Simulation summary

[PBE0@PBE] hexagonal Ba₂Cl₂PRb in P6̄m2, (112̄0) surface plane, 6.7 Å slab: IP = 3.2 eV
[PBEsol] rhombohedral ordered In₀.₄Ga₀.₂Al₀.₄P in R3m: lattice parameter a = 3.977 Å, c-axis lattice parameter = 48.80 Å
[r²SCAN] monoclinic Al₂As₅In₄Sb in Cm, neutral As monovacancy (VAs) (site 4 of 5), simulation box of 36 atoms (remark: doubtful): total spin magnetic moment of the cell = 0.492 μ_B, maximum local spin moment = 0.055 μ_B
[PBE] orthorhombic CNNb₂ in Imm2, (1 0 0) surface plane, 9.0 Å slab: average DOS within approximately ±0.2 eV of the Fermi level = 0.609 states/eV per atom
[LDA] HfSe₂ (hafnium diselenide), I atom occupying a Se lattice site (ISe) in a sheet, at an equibiaxial in-plane strain of -0.8%, 1 of every 24 replaced (remark: doubtful): E_vac − EF = 5.3 eV
[PBEsol] orthorhombic AgAsK₂ in Cmcm (remark: doubtful: it includes the strain energy of another functional's geometry): formation energy per atom = -0.4 eV per atom
[PBE] MnO, (110) film, about 9 Å thick, with Fe for the outermost Mn: calculated energy gap = 0.0 eV
[PBEsol] orthorhombic CdSnO₃ (cadmium metastannate) in Pnma, (0 0 1) surface plane, 11.0 Å slab: IP = 6.7 eV